With DFT-PBEsol, we obtain for Ta₅W(010) (Cmmm, No. 65) (d_slab = 13.9 Å) a surface energy σ of 2.66 J/m².

With mBEEF, we obtain for the (100) surface of Mg3La2Pd2 (C2/m) (9.6 Å film) (remark: doubtful: it includes the strain energy of another functional's geometry) a surface energy σ of 0.96 J/m².

With DFT-HSE06, we obtain for Sr₂CuCrO₃S(100) (P4/nmm, No. 129) (d_slab = 7.7 Å) a surface energy σ of 0.89 J/m².

Calculations on α-lead dioxide(010) (Pbcn, No. 60) (d_slab = 14.8 Å) with r2SCAN+rVV10 yield a surface energy σ of 1.26 J/m².

Calculations on SrFe₂ZrO₆(110) (Pmn2₁, No. 31) (d_slab = 8.8 Å) with CHGNet 0.3.0 (machine-learned potential) (remark: not the ground state) yield a surface energy σ of 1.04 J/m².

Calculations on the (100) surface of Y2Pt2In (P4/mbm) (7.7 Å film) with DFT-HSE06 (remark: doubtful: it includes the strain energy of another functional's geometry) yield a surface energy σ of 1.45 J/m².

With SevenNet-0 (machine-learned potential), we obtain for V₅Si(100) (Cmmm, No. 65) (d_slab = 8.1 Å) a surface energy σ of 2.43 J/m².

Calculations on ordered PdGe₀.₅Si₀.₅(110) (P4mm, No. 99) (d_slab = 14.5 Å) with PET-MAD-S 1.6 (machine-learned potential) yield a surface energy σ of 0.69 J/m².

With DFT-HSE06, we obtain for the (100) surface of IrAlO4 (Cmmm) (12.4 Å film) (remark: doubtful: it includes the strain energy of another functional's geometry) a surface energy σ of 2.43 J/m².

Calculations on Rb₂NiBr₄Cl₂(101) (I4/mmm, No. 139) (d_slab = 17.3 Å) with DFT-PBEsol yield a surface energy σ of 0.09 J/m².

Calculations on the (0001) surface of ScIr2Ga4 (R-3m) (20.7 Å film) with DFT-HSE06 (remark: doubtful: it includes the strain energy of another functional's geometry) yield a surface energy σ of 1.48 J/m².

Calculations on the (010) surface of Hf2N (Pnnm) (13.6 Å film) with DFT-r2SCAN yield a surface energy σ of 2.69 J/m².